DFT results

[MACE-MPA-0 (machine-learned potential)] ZnCuO2 (P4/mmm): bulk modulus B = 181 GPa
[PET-OMat-S (machine-learned potential)] Al2CoRh (No. 12) (remark: not the ground state): bulk modulus B = 152 GPa
[PET-OMat-S (machine-learned potential)] Nb4AsP3 (C2): bulk modulus B = 178 GPa
[Stillinger-Weber (force field)] S3SeTe2Zn6 (No. 156): bulk modulus B = 100 GPa
[PET-OMat-S (machine-learned potential)] Sc3Zn (No. 221): bulk modulus B = 56 GPa
[PET-OMAD-S (machine-learned potential)] WNbMo2 (P2/m): bulk modulus B = 242 GPa
[PET-OMat-S (machine-learned potential)] CFe4SnTi2 (No. 166): bulk modulus B = 147 GPa
[DFT (PBE)] cubic perovskite lead metastannate: bulk modulus B = 146 GPa
[MACE-MPA-0 (machine-learned potential)] CuGaLa2 (No. 123): bulk modulus B = 48 GPa
[PET-OMAD-S (machine-learned potential)] AgPbPt (No. 74) (remark: doubtful: it relaxed to a cell whose proportions differ from the given one's by over 8%): bulk modulus B = 95 GPa
[MACE-MPA-0 (machine-learned potential)] Mn3O8Ru (No. 6) (remark: not the ground state): bulk modulus B = 89 GPa
[PBE+D3(BJ)] AlSb (F-43m): bulk modulus B = 55 GPa; vs expt.: bulk modulus = 58.2 GPa (zincblende)
[DFT (PBE)] TaW5 (No. 65): bulk modulus B = 286 GPa
[rVV10] Al2SeTe (No. 160): bulk modulus B = 28 GPa
[DFT (PBE)] O6PbSr2Zr (No. 123): bulk modulus B = 132 GPa
[PET-OMat-S (machine-learned potential)] fcc titanium: bulk modulus B = 86 GPa; vs expt.: Ti (P63/mmc): bulk modulus = 104 GPa (293 K)
[DFT (PBE)] delta-niobium dihydride: bulk modulus B = 181 GPa
[DFT (PBE)] Lu4As3P (Pm-3m) (remark: doubtful): bulk modulus B = 85 GPa
[DFT (PBEsol)] hexagonal diamond silicon: bulk modulus B = 94 GPa; vs expt.: Si (cubic diamond, Fd-3m): bulk modulus = 98 GPa (298 K)
[PBE+D3(BJ)] InS (indium monosulfide) (No. 194): bulk modulus B = 31 GPa
[SevenNet-l3i5 (machine-learned potential)] O6Pb2ScTa (No. 38): bulk modulus B = 100 GPa
[MACE-MPA-0 (machine-learned potential)] MoRu6W (No. 187): bulk modulus B = 323 GPa
[DFT (r2SCAN)] Cd3Cu (No. 221): bulk modulus B = 76 GPa
[MACE-MPA-0 (machine-learned potential)] Y2GeSnO7 (Cm): bulk modulus B = 96 GPa